Simulation summary

Ta-O bond breaking by H₂SO₄(aq) in Ta₂O₅ modeled as a TaO(OH)₂-OTaO(OH)₂ cluster, 3 more waters included explicitly, 1 mol dm⁻³ etchant with its components already associated, metal first takes up the new ligand; ωB97M-V/SMD//B3LYP-D4 (remark: this method missed its lab check; includes the metal's uptake of water; the metal may hold too few waters; forms with a further bridge, which can be much lower, were left out); electronic energy of the third intermediate relative to the separated reactants (with the bond whole and a new group other than water on the metal) -169.9 kJ/mol; ΔE_elec of TS4 (Ta–O cleavage) vs. separated reactants -153.8 kJ/mol; ΔE_elec of the product complex vs. separated reactants -157.2 kJ/mol
the aqueous cleavage of the Si-N bond of Si(OSiH3)2(OH)-NHSiH3 (a cluster model of silicon oxynitride) by F⁻, 3 further explicit waters, etchant at 1 mol/L, associative path; ωB97M-V/SMD//B3LYP-D4 (remark: this method missed its lab check); electronic energy of INT3 (adduct) relative to the separated reactants -36.3 kJ/mol; ΔE_elec of TS4 (Si–N cleavage) vs. separated reactants -30.3 kJ/mol; ΔE_elec of the product complex vs. separated reactants -70.8 kJ/mol
Ge-O bond breaking by HF(aq) plus H₃O⁺(aq) in GeO₂ modeled as a GeCl₃-OGeH₃ cluster, 3 extra explicit H2O, [preassociated etchant] = 1 M, associative mechanism; ωB97M-V/SMD//B3LYP-D4 (remark: this method missed its lab check); electronic energy of INT3 (adduct) relative to the separated reactants -57.8 kJ/mol; electronic energy of the fourth transition state relative to the separated reactants (Ge-O breaks and H transfer) -30.7 kJ/mol; ΔE_elec of the product complex vs. separated reactants -48.5 kJ/mol
the aqueous cleavage of the Si-O bond of SiF3-OSi(OSiH3)3 (a cluster model of SiO2) by HF, 3 further explicit waters, etchant at 1 mol/L, associative path; ωB97M-V/SMD//B3LYP-D4 (remark: this method missed its lab check); electronic energy of INT3 (adduct) relative to the separated reactants -85.6 kJ/mol; electronic energy of the fourth transition state relative to the separated reactants (Si-O breaks and H transfer) -50.3 kJ/mol; ΔE_elec of the product complex vs. separated reactants -66.2 kJ/mol
Si–Si bond cleavage by water in the presence of aqueous ethylenediamine in the Si model cluster SiH₂(SiH₃)-SiH₃, explicit solvation by 3 further H2O, 1 mol dm⁻³ etchant, by an associative mechanism; ωB97M-V/SMD//B3LYP-D4 (remark: this method missed its lab check); electronic energy of the third intermediate relative to the separated reactants (with the bond broken and a new group on the center) 3.2 kJ/mol; ΔE_elec(separated reactants → TS4, H transfer) 25.9 kJ/mol; ΔE_elec of the product complex vs. separated reactants -98.2 kJ/mol
aqueous Si-N acid hydrolysis of Si(NH₂)₂F-N(SiH₃)₂ (SiN cluster model) with H₃O⁺, explicit solvation by 3 further H2O, 1 mol dm⁻³ etchant, by an associative mechanism; ωB97M-V/SMD//B3LYP-D4 (remark: this method missed its lab check); electronic energy of INT3 (adduct) relative to the separated reactants -141.8 kJ/mol; electronic energy of the fourth transition state relative to the separated reactants (Si-O forms) -133.2 kJ/mol; ΔE_elec of adduct IM4 relative to the isolated reactants -153.0 kJ/mol; electronic energy of the fifth transition state relative to the separated reactants (3 H transfers) -106.9 kJ/mol; ΔE_elec(separated reactants → adduct IM5) -162.5 kJ/mol; electronic energy of the sixth transition state relative to the separated reactants (Si-N breaks) -141.5 kJ/mol
H₂SO₄-promoted Si–N hydrolysis of the silicon nitride model cluster Si(NH₂)₃-NHSiH₃ in water, 3 extra explicit H2O, [preassociated etchant] = 1 M, associative mechanism; ωB97M-V/SMD//B3LYP-D4 (remark: this method missed its lab check); electronic energy of INT3 (adduct) relative to the separated reactants -184.9 kJ/mol; electronic energy of the fourth transition state relative to the separated reactants (Si-O forms) -153.1 kJ/mol; ΔE_elec of adduct IM4 relative to the isolated reactants -188.3 kJ/mol; electronic energy of the fifth transition state relative to the separated reactants (H transfer) -188.9 kJ/mol; ΔE_elec(separated reactants → adduct IM5) -195.6 kJ/mol; electronic energy of the sixth intermediate relative to the separated reactants (adduct) -228.1 kJ/mol
the aqueous cleavage of the Si-N bond of Si(NH2)2F-N(SiH3)2 (a cluster model of silicon nitride) by H3PO4, 3 further explicit waters, etchant at 1 mol/L, associative path; ωB97M-V/SMD//B3LYP-D4 (remark: this method missed its lab check); electronic energy of INT3 (adduct) relative to the separated reactants -157.7 kJ/mol; ΔE_elec(separated reactants → TS4, H transfer) -155.8 kJ/mol; ΔE_elec of adduct IM4 relative to the isolated reactants -165.4 kJ/mol; electronic energy of the fifth transition state relative to the separated reactants (2 H transfers) -118.5 kJ/mol; ΔE_elec(separated reactants → adduct IM5) -164.5 kJ/mol; electronic energy of the sixth transition state relative to the separated reactants (Si-N breaks) -139.1 kJ/mol
Si–O bond scission in aqueous Si(OH)₂F-OSiH₃, a molecular model of SiO₂, by H2O with the aid of H₃PO₄, explicit solvation by 3 further H2O, 1 mol dm⁻³ etchant, by an associative mechanism; ωB97M-V/SMD//B3LYP-D4 (remark: this method missed its lab check; a structure keeps a stray imaginary mode); electronic energy of INT3 (adduct) relative to the separated reactants -20.7 kJ/mol
Si–N bond scission in aqueous Si(NH₂)₃-N(CH₃)₂, a molecular model of SiCN, by H2O with the aid of H₃PO₄, explicit solvation by 3 further H2O, 1 mol dm⁻³ etchant, by an associative mechanism; ωB97M-V/SMD//B3LYP-D4 (remark: this method missed its lab check); electronic energy of INT3 (adduct) relative to the separated reactants -198.4 kJ/mol; ΔE_elec of TS4 (Si–O cleavage) vs. separated reactants -139.7 kJ/mol; ΔE_elec of adduct IM4 relative to the isolated reactants -179.3 kJ/mol; electronic energy of the fifth transition state relative to the separated reactants (H transfer) -154.1 kJ/mol; ΔE_elec(separated reactants → adduct IM5) -172.1 kJ/mol; electronic energy of the sixth transition state relative to the separated reactants (Si-N breaks) -119.8 kJ/mol
Si–N bond cleavage by HF together with H₃O⁺ in the silicon nitride cluster model SiF₃-NHSi(OH)₃ in aqueous solution, 3 extra explicit H2O, [preassociated etchant] = 1 M, associative mechanism; ωB97M-V/SMD//B3LYP-D4 (remark: this method missed its lab check); electronic energy of INT3 (adduct) relative to the separated reactants -128.9 kJ/mol; electronic energy of the fourth transition state relative to the separated reactants (Si-N breaks and H transfer) -73.0 kJ/mol; ΔE_elec of the product complex vs. separated reactants -136.5 kJ/mol
the aqueous cleavage of the Ti-O bond of Ti(OH)3-OTi(OH)3 (a cluster model of TiO2) by HF2⁻, 3 further explicit waters, etchant at 1 mol/L, a path on which the metal first binds the new group; ωB97M-V/SMD//B3LYP-D4 (remark: this method missed its lab check; includes the metal's uptake of water; the metal may hold too few waters; forms with a further bridge, which can be much lower, were left out); electronic energy of the third intermediate relative to the separated reactants (with the bond whole and a new group other than water on the metal) -128.3 kJ/mol; ΔE_elec of TS4 (Ti–O cleavage) vs. separated reactants -105.0 kJ/mol; ΔE_elec of the product complex vs. separated reactants -116.1 kJ/mol